Calculated properties

SrCaCuS₃ [#63]
functional: DFT (r2SCAN)
formation energy: -1.63 eV/atom

SrAgSb₂ [#62]
functional: r2SCAN+rVV10
plasma frequency: 2.94 eV
rms Fermi velocity: 4.23 ×10⁵ m/s
resistivity times mean free path: 25.1 ×10⁻¹⁶ Ω m²
lowest plasma frequency: 2.36 eV
highest plasma frequency: 3.36 eV
resistivity times mean free path along best axis: 19.1 ×10⁻¹⁶ Ω m²